- low-density amorphous InGaZnO<sub>4</sub> (4.75 g/cm³), O atom (bonded to 2 In, 1 Ga and 1 Zn; 3.09 Å from the defect) at an O vacancy (charge 0; the missing O was bonded to 1 In and 3 Zn; nearest metals Zn at 1.6 Å, In at 1.6 Å, Zn at 2.3 Å, Zn at 3.0 Å and Zn at 3.1 Å): r2SCAN (remark: such values missed their lab check; a learned potential made the glass; includes a lasting rearrangement of the glass) ¹⁷O quadrupole coupling constant (C_Q) -2.89 MHz, asymmetry η<sub>Q</sub> of the quadrupole coupling tensor 0.72